Computed values

OH-terminated amorphous InGaZnO4 (6.9 OH nm⁻²), N atom (in C4H13N2OSn; bonded to 2 C and Sn, and to Ga of the surface) of the adsorbed product of the step O-Sn(NMe2)3* + H2O → O-Sn(NMe2)2(OH)* + HNMe2 (earlier: Sn(NMe2)4 binds at O-H and loses NMe2 as HNMe2), coverage = 0.86/nm2 by HSE06 ΔSCF on r2SCAN+rVV10 geometries (remark: not checked against measurements; one small patch, and a learned potential made the glass; the surface is metastable, as it has a lower form; the product may have lower forms) → core-level N 1s binding-energy shift (relative to N bonded to 2 C and Sn in gaseous Sn(NMe2)4) -0.04 eV
alpha-GaN, pair made of sulfur at the nitrogen position and boron at the gallium position (SN–BGa), charge +1, atom: N with 1 B at 1.59 Å and 3 Ga at 1.99 to 2.03 Å, 1.6 Å from the defect by r2SCAN ΔSCF (remark: such values missed their lab check) → core-level N 1s binding-energy shift (relative to the perfect crystal) 0.72 eV, initial-state part of the N 1s shift (relative to the perfect crystal) 0.71 eV, final-state (screening) part of the N 1s shift (relative to the perfect crystal) 0.01 eV
bare (001) surface of monoclinic HfO2, N atom (bonded to N, and to O and Hf of the surface) of intact adsorbed N2O, coverage = 0.95/nm2 by HSE06 ΔSCF on r2SCAN+rVV10 geometries (remark: not checked against measurements; the surface is metastable, as it has a lower form; less sure, as electrons probably drifted into a level that the hole pulls down) → core-level N 1s binding-energy shift (relative to N bonded to N in gaseous N2O) -1.49 eV
Mo(110), with half a layer of O in threefold hollows (2×1), N atom (in C3H8N; bonded to 2 C, and to 2 Mo of the surface) of reacted Zr(NEtMe)4 (split into C9H24N3Zr (on Mo and O) and C3H8N (on Mo)), coverage 0.55 per nm² by RPBE ΔSCF on r2SCAN+rVV10 geometries (remark: not checked against measurements; other products may be lower) → core-level N 1s binding-energy shift (relative to N bonded to 2 C and Zr in gaseous Zr(NEtMe)4, after adding the adsorbate-free surface's work function) 0.50 eV
Si2N2O/Si(001) interface, N atom (bonded to 1 H at 1.02 Å and 2 Si at 1.75 Å; 4.6 Å from the defect's centre; 4.6 Å into the amorphous Si2N2O from the other interface) at an O vacancy (charge 0; 2.8 Å into the amorphous Si2N2O from the interface) in a stack by r2SCAN ΔSCF on HSE06 geometries (remark: atoms' shifts narrowly missed their lab check; one small model of the interface) → core-level N 1s binding-energy shift (relative to the same atom without the defect) -0.01 eV
bare C54-phase TiSi2(001), N atom (bonded to 2 C and W) of intact adsorbed W(NtBu)2(NMe2)2, coverage = 0.64/nm2 by RPBE ΔSCF on r2SCAN+rVV10 geometries (remark: not checked against measurements; the thin slab distorts; the surface is metastable, as it has a lower form; partly dissociated, with a bond stretched by over 18%; a bond of the surface opens) → core-level N 1s binding-energy shift (relative to N bonded to 2 C and W in gaseous W(NtBu)2(NMe2)2, after adding the adsorbate-free surface's work function) -1.92 eV
Si3N4/Si(001) interface, N atom (bonded to 3 Si at 1.72 to 1.78 Å; 4.2 Å from the defect's centre; 0.3 Å into the amorphous Si3N4 from the interface) at a Si vacancy (charge -1; spin moment 1 μB; 3.8 Å into the Si from the interface) in a stack by HSE06 ΔSCF (remark: atoms' shifts narrowly missed their lab check; one small model of the interface; the mean of any spin-split line; atoms move off their sites) → core-level N 1s binding-energy shift (relative to the mean line inside the amorphous Si3N4 without the defect) -0.85 eV
AlN(0001) slab with three F adatoms per four first-layer Al atoms, N atom (bonded to 2 H and C, and to Al of the surface; donating 2 H bonds to F) of intact adsorbed aniline, coverage = 1.00/nm2 by r2SCAN ΔSCF on r2SCAN+rVV10 geometries (remark: not checked against measurements; the slab has an unscreened polarization field; a bond of the surface opens) → core-level N 1s binding-energy shift (relative to N bonded to 2 H and C in gaseous aniline) 1.71 eV, initial-state part of the N 1s shift (relative to N bonded to 2 H and C in gaseous aniline) 3.09 eV, final-state (screening) part of the N 1s shift (relative to N bonded to 2 H and C in gaseous aniline) -1.38 eV
SiO2-on-Si3N4 structure, N atom (bonded to 1 H at 1.03 Å and 3 Si at 1.81 to 2.06 Å; 4.8 Å from the defect's centre; 3.2 Å into the amorphous Si3N4 from the other interface) at an N vacancy (charge +1; 5.8 Å into the amorphous Si3N4 from the interface) in a stack by PBEsol ΔSCF on HSE06 geometries (remark: atoms' shifts narrowly missed their lab check; one small model of the interface; atoms move off their sites; a lower structure may be missing) → core-level N 1s binding-energy shift (relative to the same atom without the defect) 1.98 eV, initial-state part of the N 1s shift (relative to the same atom without the defect) 2.59 eV, final-state (screening) part of the N 1s shift (relative to the same atom without the defect) -0.61 eV
GaAs(100)-(2×2), ending in As dimers with one H each, N atom (in C5H16NSi, which has no bond to the surface; bonded to H, 2 C and Si) of reacted SiMe3(NMe2) (turned into C5H16NSi (with H from the slab, with no bond to the surface)), coverage = 0.78/nm2 by r2SCAN ΔSCF on r2SCAN+rVV10 geometries (remark: not checked against measurements; other products may be lower) → core-level N 1s binding-energy shift (relative to N bonded to 2 C and Si in gaseous SiMe3(NMe2)) 2.37 eV, initial-state part of the N 1s shift (relative to N bonded to 2 C and Si in gaseous SiMe3(NMe2)) 4.08 eV, final-state (screening) part of the N 1s shift (relative to N bonded to 2 C and Si in gaseous SiMe3(NMe2)) -1.71 eV
Al2SiO5-on-GaN heterostructure with (0001) substrate orientation, N atom (bonded to 3 Ga at 1.93 to 1.95 Å and 1 Ge at 2.03 Å; bonded to the added Ge; 1.6 Å into the GaN from the interface at the Ga face (0001) of GaN) at a Ga dangling bond (backed by three N) with Ge in place of the Ga (charge 0; 0.6 Å into the GaN from the interface at the Ga face (0001) of GaN) in a stack by r2SCAN ΔSCF on HSE06 geometries (remark: atoms' shifts narrowly missed their lab check; one small model of the interface) → core-level N 1s binding-energy shift (relative to the mean line inside the GaN without the defect) 0.00 eV
clean (110)-oriented InP surface, N atom (bonded to H and 2 Si, and to In of the surface) of intact adsorbed SiMe3(NHSiMe3), coverage = 0.68/nm2 by PBEsol ΔSCF on r2SCAN+rVV10 geometries (remark: not checked against measurements) → core-level N 1s binding-energy shift (relative to N bonded to H and 2 Si in gaseous SiMe3(NHSiMe3)) 0.31 eV
adsorbate-free Co (0001) facet, N atom (bonded to 3 C, and to Co of the surface) of intact adsorbed NEt3, coverage = 1.19/nm2 by r2SCAN ΔSCF on r2SCAN+rVV10 geometries (remark: not checked against measurements; the hole is probably overscreened in this small cell) → core-level N 1s binding-energy shift (relative to N bonded to 3 C in gaseous NEt3, after adding the adsorbate-free surface's work function) 0.46 eV, final-state (screening) part of the N 1s shift (relative to N bonded to 3 C in gaseous NEt3, after adding the adsorbate-free surface's work function) -2.34 eV
h-BN, pair made of magnesium at the boron position and magnesium at the boron position (MgB–MgB), at the measured lattice, charge -2, atom: N with 2 B at 1.41 to 1.54 Å and 2 Mg at 1.95 to 2.00 Å, part of the defect by PBEsol ΔSCF on r2SCAN geometries (remark: such values missed their lab check) → core-level N 1s binding-energy shift (relative to the perfect crystal) -3.71 eV
amorphous Ta2O5 with 4.7 OH per nm², N atom (in C9H24N3Zr; bonded to 2 C and Zr; N-C 1.45 Å, N-Zr 2.03 Å; one of 2 alike) of the adsorbed product of the step O-H* + Zr(NEtMe)4 → O-Zr(NEtMe)3* + HNEtMe, coverage 0.79 per nm² by PBEsol ΔSCF on r2SCAN+rVV10 geometries (remark: not checked against measurements; one small patch, and a learned potential made the glass; the surface is metastable, as it has a lower form; the product may have lower forms) → core-level N 1s binding-energy shift (relative to N bonded to 2 C and Zr in gaseous Zr(NEtMe)4) -0.34 eV
a-HfO2/a-SiO2 between TiN(001) electrodes with 1.7 extra O atoms per nm², N atom (bonded to 1 H at 1.02 Å and 5 Ti at 2.13 to 2.29 Å; bonded to the added H; in the electrode's outer plane against the amorphous HfO2) at interstitial H (1.0 Å outside the electrode's outer plane against the amorphous HfO2) in a stack by LAK ΔSCF on r2SCAN geometries (remark: atoms' shifts narrowly missed their lab check; one small model of the interface; the stack has a lower, rebuilt form) → core-level N 1s binding-energy shift (relative to the same atom without the defect) 0.90 eV
β-Si3N4(0001) (6.0 NH2/nm², 6.0 NH/nm²), N atom (in a molecule with no bond to the surface; bonded to 2 C and Mo; accepting an H bond from N; one of 2 alike) of intact adsorbed Mo(NtBu)2(NMe2)2, coverage = 0.67/nm2 by PBEsol ΔSCF on r2SCAN+rVV10 geometries (remark: not checked against measurements) → core-level N 1s binding-energy shift (relative to N bonded to 2 C and Mo in gaseous Mo(NtBu)2(NMe2)2) -0.57 eV
hafnon (HfSiO4), pair made of a silicon-on-hafnium antisite and nitrogen at the oxygen position (SiHf–NO), charge +1, atom: N with 1 O at 1.52 Å and 2 Si at 1.80 to 1.86 Å, part of the defect by HSE06 ΔSCF on r2SCAN geometries (remark: such values missed their lab check) → core-level N 1s binding-energy shift (relative to N on O's site at charge -1) 4.61 eV
TiN(001)/a-SiO2/TiN(001) MIM structure with 1.7 added oxygen atoms per nm², N atom (bonded to 6 Ti at 2.02 to 2.15 Å; 3.0 Å from the defect's centre; 4.2 Å into the electrode from the electrode's other outer plane) at O on N's site (4.2 Å into the electrode from the electrode's outer plane) in a stack by r2SCAN ΔSCF (remark: atoms' shifts narrowly missed their lab check; one small model of the interface) → core-level N 1s binding-energy shift (relative to the same atom without the defect) 0.10 eV
(101) face of alpha-cristobalite SiO2 carrying 4.9 hydroxyls per square nanometre as single silanols, N atom (in a molecule with no bond to the surface; bonded to 3 C and Al) of intact adsorbed AlH3(NMe3), coverage = 0.61/nm2 by r2SCAN ΔSCF on r2SCAN+rVV10 geometries (remark: not checked against measurements) → core-level N 1s binding-energy shift (relative to N bonded to 3 C and Al in gaseous AlH3(NMe3)) 0.18 eV, initial-state part of the N 1s shift (relative to N bonded to 3 C and Al in gaseous AlH3(NMe3)) 0.82 eV, final-state (screening) part of the N 1s shift (relative to N bonded to 3 C and Al in gaseous AlH3(NMe3)) -0.64 eV
Si3N4/GaN system (polar GaN orientations), N atom (bonded to 3 Si at 1.71 to 1.77 Å; 3.6 Å from the defect's centre; 5.3 Å into the amorphous Si3N4 from the interface at the N face (000-1) of GaN) at an N vacancy (charge +1; 3.7 Å into the amorphous Si3N4 from the interface at the Ga face (0001) of GaN) in a stack by r2SCAN ΔSCF on HSE06 geometries (remark: atoms' shifts narrowly missed their lab check; one small model of the interface; includes a wider rearrangement of the stack; a lower structure may be missing) → core-level N 1s binding-energy shift (relative to the same atom without the defect) 0.07 eV
rock-salt MgO, pair made of scandium at the magnesium position and nitrogen at the oxygen position (ScMg–NO), charge 0, atom: N with 1 Sc at 2.00 Å and 5 Mg at 2.10 Å, part of the defect by HSE06 ΔSCF on r2SCAN geometries (remark: such values missed their lab check) → core-level N 1s binding-energy shift (relative to N on O's site at charge -1) 1.06 eV
bare anatase TiO2(101), N atom (in C2H6N; bonded to 2 C, and to Ti of the surface; one of 2 alike) of the adsorbed product of the step Hf(NMe2)3* → Hf(NMe2)2* + NMe2* (earlier: Hf(NMe2)4 dissociates at its bond to NMe2), coverage 0.86 per nm² by HSE06 ΔSCF on r2SCAN+rVV10 geometries (remark: not checked against measurements; the product may have lower forms) → core-level N 1s binding-energy shift (relative to N bonded to 2 C and Hf in gaseous Hf(NMe2)4) 0.29 eV
TiN(001)/a-HfO2/TiN(001) MIM structure, N atom (bonded to 4 Ti at 2.05 to 2.12 Å and 1 Hf at 2.17 Å; 2.2 Å from the defect's centre; in the electrode's outer plane) at a Ti vacancy (in the electrode's outer plane) in a stack by PBEsol ΔSCF on r2SCAN geometries (remark: atoms' shifts narrowly missed their lab check; one small model of the interface; the stack has a lower, rebuilt form) → core-level N 1s binding-energy shift (relative to the same atom without the defect) -0.72 eV, initial-state part of the N 1s shift (relative to the same atom without the defect) -0.67 eV, final-state (screening) part of the N 1s shift (relative to the same atom without the defect) -0.05 eV